First-principles data

r2SCAN run on SrHfO3 (space group Pnma) finished: ε_∞ (r2SCAN) = 4.08
r2SCAN run on KCaSb (space group Pnma) finished: ε_∞ (r2SCAN) = 6.01